Calculated properties

With DFT-HSE06, we obtain for the (10-11) surface of Cu7Al6 (R-3m) (4.1 Å film) a calculated electronic band gap of 0.00 eV.